* Hf6O(11-26) surface [R-3]: r2SCAN workfunction 3.45 eV
* SrTi3N4 [R-3m]: r2SCAN compression modulus 226 GPa
* MgMnPt2O6 [R3]: r2SCAN+U magnetization M 0.00 μB/atom
* monoclinic gallium sesquiselenide: r2SCAN max. principal κL (300 K, BTE, r2SCAN) 6.43 W/mK